Simulation summary

Calculations on an O atom (neighbours In at 2.08 Å (which has 5 O), In at 2.08 Å (5 O), In at 2.12 Å (5 O)) in low-density amorphous structure of InGaZnO4 at 4.75 grams per cubic centimetre (defect-free, quenched sample 7, 1 eV broadening, energy scale calibrated to ZnO's measured peak) with LAK with a full core hole on r²SCAN geometries (remark: not checked against measurements; a learned potential made the glass) yield an O K-edge absorption cross section at the 1st of 3 peaks of 1.35 Mb, an O K-edge XANES peak height (absolute cross section, 2nd of 3 peaks) of 0.67 Mb and a photoabsorption cross-section σ at the 3rd of 3 O K-edge peaks of 0.47 Mb.
With r²SCAN with a full core hole, we obtain for an O atom (neighbours Ga at 1.84 Å (which has 4 O), Ga at 1.84 Å (5 O), Zn at 2.05 Å (4 O)) in a-Ga-Zn-O (cation ratio Ga:Zn = 2:1) (defect-free, quenched sample 5, 1 eV broadening, energy scale calibrated to ZnO's measured peak) (remark: not checked against measurements; a learned potential made the glass) an O K-edge absorption cross section at the 1st of 2 peaks of 0.94 Mb and an O K-edge XANES peak height (absolute cross section, 2nd of 2 peaks) of 1.05 Mb.